Sr-site-substituted SrTiO<sub>3</sub> in the perovskite structure (4 Ba per 8 f.u.), one quasi-random cell, (111) film at -2% biaxial strain, space group C2/c, pseudocubic axes a ≤ b ≤ c, single domain at 0 K and fixed strain
functional: LDA
remark: the same calculation in r2SCAN+rVV10 missed its lab check; functionals disagree on whether it's polar; for one orientation of the dopants; its symmetry isn't settled; omits the quantum motion that keeps real SrTiO3 non-polar
through-thickness large-signal dielectric constant κ for a ±1 MV/cm field swing: 285
through-thickness polarization induced by a 1 MV/cm field: 25.11 μC/cm2
stored energy density at an out-of-plane field of 1 MV/cm: 6.56 J/cm³

zinc blende AlN with Mg on 6.25% of the cation sites and compensating vacancies on 2.08% of the N sites, stress-free, one quasi-random Al45Mg3N47 cell
functional: r²SCAN+rVV10
average Bader charge per Al atom: 2.49 e
average Bader charge per Mg atom: 1.66 e
average Bader charge per N atom: -2.49 e

Ru(0001) (clean), band of the W-F stretch of F bonded to W (one mode per cell) at the reacting site after the step WF6 → WF5* + F*, 1.0 nm² cell
functional: rev-vdW-DF2
remark: the product may have lower forms
avg. bond length (stretching bonds): 1.861 Å

product complex for the gas-phase ligand-exchange reaction Pt(CH<sub>3</sub>)<sub>2</sub>(CO)<sub>2</sub> + AlH<sub>3</sub> → PtH(CH<sub>3</sub>)(CO)<sub>2</sub> + AlH<sub>2</sub>(CH<sub>3</sub>), singlet
functional: PW6B95-D3(BJ)//ωB97X-D3(BJ)
remark: not checked against measurements
H(298 K) − ΣH(free reactants, 298 K): -90.6 kJ/mol

Cu<sub>2</sub>Al<sub>3</sub> in P-3m1, #164, isolated 0.41 nm thick (11-20) slab, 2 atomic layers
functional: r2SCAN
optimized spacing between layers 1 and 2, counted from the top surface: 2.022 Å

an S vacancy near the interface of amorphous HfO2 on monolayer MoS2, 1.5 Å into the monolayer MoS2 from interface 2, total charge 0, reaction: the S vacancy + H2 → 2 H on its cations
functional: HSE06+D3(BJ) + transition-state theory with a kT/h prefactor
remark: one path at one site in one model; a lower spin state wasn't relaxed; not checked against measurements
log10 of the zero-point-energy-corrected forward reaction frequency in Hz (s⁻¹) at 125 °C: 6.0
log10 of the zero-point-energy-corrected forward reaction frequency in Hz (s⁻¹) at 400 °C: 9.1
log10 of the reverse-reaction rate per second with zero-point vibrational energy correction, 125 °C: -0.3
log10 of the reverse-reaction rate per second with zero-point vibrational energy correction, 400 °C: 5.3

amorphous In-Ga-Zn oxide (In:Ga:Zn = 1:3:6), O atom (bonded to 2 In and 2 Zn; 3.80 Å from the defect) at an O vacancy holding one H (charge -1; as H on metal; the missing O was bonded to 3 In and 1 Zn; nearest metals In at 2.1 Å, Zn at 2.3 Å, In at 2.4 Å, In at 2.4 Å and In at 3.1 Å)
functional: LAK on r²SCAN geometries
remark: such values missed their lab check; a learned potential made the glass; it may ionize in a larger cell; metals trap two of the electrons, and in HSE06 such forms are almost never as stable as charge +1
C_Q(¹⁷O): -1.43 MHz

Cl-terminated Si(100)-(2×1) (one Cl per dimer atom), etch step Cl2(g) → Cl (held as an anion, near the surface but with no covalent bond to it) + Cl (on the site's own Si and its neighbour Ge), with the surface's Si-Ge parted (the first reaction of Cl2 near the Si-Ge back bond of (*Ge)2(*GeCl)SiCl; Ge in place of three of the site's Si neighbours), 1.18 nm² cell
functional: rev-vdW-DF2//r²SCAN+rVV10
remark: not checked against measurements
ΔE<sub>ads</sub> prior to reaction (< 0 when bound): -0.21 eV
ΔE<sub>rxn</sub> from isolated reactants to product: -0.18 eV